CH₃CH₂CH₂* → CH₃CHCH₂* + H* on Ru(101̄5) by optB88-vdW//rev-vdW-DF2 (remark: not checked against measurements) → ΔE of reaction with adsorbates at infinite separation -0.57 eV
the reaction CH2CHCH2* → CH2CCH2* + H* on Mo(111) by r2SCAN+rVV10//rev-vdW-DF2 (remark: not checked against measurements) → ΔE of reaction with adsorbates at infinite separation -0.12 eV